Nb₃Al₅O₁₂ in #165 (gap: HSE06, wavelength: 589, thickness: 500) was studied in r2SCAN with independent particles and HSE06's gap, where its spread of the absorption onset energy E_onset between polarisations equals 2.10 eV, its optical absorption coefficient α at 589 nm equals 0.00 per μm, its theoretical maximum solar cell efficiency for a film 500 nm thick equals 8.7 % and its ion-clamped dielectric constant within the independent-particle approximation (IPA) equals 5.68.